DFT results

strained Si(111) (−3%) functionalized with ⅔ monolayer of H and ⅓ monolayer of I / DFT (PBEsol) / ΔE_graft -0.269 eV per site